[SOGGA] Sn2Mg2P3As (C2, No. 5): directionally averaged hole effective mass (harmonic mean) = 0.231 m_0, polycrystalline shear modulus in the Voigt-Reuss-Hill approximation = 23.86 GPa, Hill-averaged Young's modulus = 63.13 GPa, Poisson's ratio (Voigt–Reuss–Hill average) = 0.323, longitudinal sound velocity v_l (polycrystalline) = 4.944 km s⁻¹
[SevenNet-0 (machine-learned potential)] AuNi2Si (P4/mmm, No. 123): single-crystal elastic constant C44 = 30.70 GPa, Poisson's ratio (Voigt–Reuss–Hill average) = 0.403, longitudinal sound velocity v_l (polycrystalline) = 4.510 km s⁻¹, polycrystalline shear wave velocity = 1.819 km s⁻¹, Debye temperature from elastic constants = 263.5 K
[DFT-HSE06] LaBaTeS (C2/m, No. 12): longitudinal sound velocity v_l (polycrystalline) = 3.978 km s⁻¹, polycrystalline shear wave velocity = 2.254 km s⁻¹, Debye temperature from elastic constants = 233.2 K
[AM05] Al3InP2Sb2 (R3m, No. 160): volume = 26.0 Å^3/atom
[MS1] stannite SnCdAg2Se4: volume = 28.1 Å^3/atom
[SevenNet-l3i5 (machine-learned potential)] Al2Rh3Fe (P4/mmm, No. 123): lowest zone-center optical phonon frequency (negative if imaginary) = 86.76 cm-1
[DFT-r2SCAN] Al2Cd3Te6 (R3, No. 146): heat of formation = -0.55 eV/atom
[HLE17] SnLi2K2Te4 (C222, No. 21): electron effective mass m* = 0.51 m_0